With r²SCAN, we obtain for an additional La atom in F-doped silica glass (SiOF) with 7% F (q = +3 e, Fermi level in mid-gap, arithmetic mean over the global-minimum sites of the cells) (remark: not checked against measurements; the glass is a bond-switching model) an E_sol (ref. bulk La) of 0.34 eV and an E_sol (ref. free La atom) of -3.59 eV.

With PBE0-D3(BJ), we obtain for gaseous WF5Br a d(W-F), centre to ligand of 1.834 Å, a d(W-Br), centre to ligand of 2.411 Å, an intrinsic atomic orbital partial charge on the central tungsten of 2.26 e and a net Bader charge on the W center of 3.36 e.

With HSE06 (partly with r²SCAN force constants) + T-matrix and Boltzmann transport, we obtain for the Hf_{Ge} defect in rutile germanium dioxide (P4₂/mnm, tetragonal) (charge state 0, defect concentration 1×10²⁰ cm⁻³, orientational average) (remark: the same calculation in r2SCAN missed its lab check) a relative reduction in κph (300 K) of 29 % and an added lattice thermal resistivity Δ(1/κL) at 300 K of 7.6 m K/kW.

Calculations on the Ge_{Zr} defect in monoclinic zirconia (P2₁/c, monoclinic) (spin state with total moment 1 μB for defect charge -1 and 0 μB for defect charge -2) with HISS (remark: one charge is never the lowest (negative U); such barriers missed their lab check, and real ones can be far lower) yield an Eb,n (classical, CC diagram, q = -1 before capture) of 0.13 eV and a Marcus barrier for electron capture in charge state -1 of 0.10 eV.